{"formula": "AuSnSb", "sg": "F-43m", "case": "neutral interstitial Cu, 24-atom supercell, elemental reference states", "xc": "LDA", "remark": "doubtful: it includes the strain energy of another functional's geometry", "formation energy [eV]": 0.75}
{"formula": "Bi2Sb4S2Te7", "sg": "P3m1", "case": "neutral Sb vacancy (site 3 of 4), 45-atom supercell, elemental reference states", "xc": "rVV10", "formation energy [eV]": 1.53}
{"formula": "ScPd2In7", "sg": "I4/mmm", "case": "neutral interstitial C, 30-atom supercell, elemental reference states", "xc": "SOGGA", "remark": "doubtful: it includes the strain energy of another functional's geometry", "formation energy [eV]": 1.88}
{"formula": "WAl3", "sg": "Pmm2", "case": "neutral W vacancy, W-rich environment, 32 atoms per supercell", "xc": "r²SCAN", "formation energy [eV]": 1.37}